According to rev-vdW-DF2, inward migration of chlorine at the Si/Ti-terminated (0001) surface of Ti5Si3 (2.1 Cl atoms/nm², from the lowest-energy site within 2.15 Å below the surface to the lowest-energy site at a depth of 2.15–4.3 Å) (remark: not checked against measurements; run without spin, though it may be magnetic) has an overall barrier height excluding zero-point energy of 2.99 eV, a zero-point energy correction to the barrier of -0.01 eV and a frequency prefactor evaluated at 300 °C of 4.5e+12 s⁻¹. According to r²SCAN+rVV10, the ligand transfer F* + SnCl2 → Cl* + SnFCl, which hands Cl to a top Hf atom (originally bonded to 5 F and 3 O) on fluorinated m-HfO2(-111) with 18.3 F/nm² (1.31 nm² surface cell) (remark: this method missed its lab check on barriers; a lower path may exist; the barrier may be largely the molecule's release from another site; the product has a lower form; the products lie above the transition state; the saddle covers only part of the step; the starting site has a lower form; the surface is metastable, as it has a lower form) has an overall barrier including desorption (largest rise from any state to a later one) of 3.51 eV. At the r²SCAN+rVV10 level, the etch step *TaF3 + *F → TaF4(g) (the Ta is an adatom, and takes F from the terrace) on Ta(110) with 0.8 F/nm² on the terrace (1.23 nm² surface cell) (remark: not checked against measurements; a higher saddle may lie on the way; the open-shell product is less sure) shows an overall barrier including desorption (largest rise from any state to a later one) of 3.90 eV. According to RPBE//r²SCAN+rVV10, the ligand transfer F* + CF3COOH → CF3COO* + HF, which hands CF3COO to a top Zn atom (originally bonded to 4 F and 1 O) on fluorinated (10-10)-oriented wurtzite ZnO, fluorine areal density 11.9×10¹⁴ cm⁻² (1.34 nm² surface cell) (remark: r2SCAN+rVV10 missed its lab check on barriers; a lower path may exist; the barrier may be largely the molecule's release from another site; the product has a lower form; the saddle may be that of another motion; the surface is metastable, as it has a lower form) has an overall barrier including desorption (largest rise from any state to a later one) of 0.72 eV. At the rev-vdW-DF2//r²SCAN+rVV10 level, the reaction O-H* + InMe2(dmp) → O-InMe(dmp)* + CH4 (first ligand exchange; dmp = 3-dimethylaminopropyl) on α-cristobalite SiO2(101) at a hydroxyl coverage of 4.9 nm⁻² (one OH per silanol Si) (1.63 nm² supercell) (remark: r2SCAN+rVV10 missed its lab check on barriers; includes a rearrangement after desorption) shows an overall energy barrier including desorption (largest rise from any state to a subsequent one) of 0.55 eV. According to r²SCAN+rVV10, the ligand transfer F* + Al(NMe2)3 → NMe2* + AlF(NMe2)2, which hands NMe2 to a top Li atom (originally bonded to 5 F) on LiF(100) (1.18 nm² cell) (remark: this method missed its lab check on barriers; a higher saddle may lie on the way; a lower path may exist; a surface atom is also pulled from its site; the product has a lower form; the saddle may be that of another motion) has an overall barrier including desorption (largest rise from any state to a later one) of 4.22 eV. At the r²SCAN+rVV10 on rescaled rev-vdW-DF2 geometries level, inward diffusion of O at the Ni-terminated δ-Ni2Si(100) surface (lattice parameters ordered b < a < c, most weakly bound atom from the O adlayer of 9.6 atoms nm⁻² (5 per cell), remaining adatoms untouched on the surface, moving from its lowest-energy surface site down to its lowest-energy site at 0–2.15 Å depth) (remark: not checked against measurements; metastable, as a structure with another adatom moved lies lower; magnetic, but relaxed without spin; the highest saddle may be that of a move along the surface; the saddle leads to a state with another adatom moved) shows an overall barrier height excluding zero-point energy of 0.56 eV. At the BEEF-vdW on rescaled rev-vdW-DF2 geometries level, F diffusion toward the bulk at the Al-terminated NiAl(100) surface (most weakly bound F adatom at a coverage of 10.6 atoms/nm² (7 per cell), the rest remaining adsorbed, from its most stable surface site to its most stable subsurface site within 2.15 Å of the surface) (remark: not checked against measurements; metastable, as a structure with a displaced host atom lies lower; a lower minimum on the outer side makes the barrier from there higher; the saddle leads to a state with a displaced host atom) shows an overall barrier height excluding zero-point energy of 1.94 eV.